At the r2SCAN+rVV10 level, monoclinic NdSe2(100) with a monoclinic NdS2(100) overlayer shows a work of separation per unit area of 1.48 J/m2, a closest atomic contact across the interface of 2.92 Å and an interfacial dipole energy of -0.188 eV.